DFT results

AgIrS$_2$ in R$\bar{3}$m / r2SCAN, on the structure from HSE06 / electronic contribution to the dielectric constant (r2SCAN) 10.61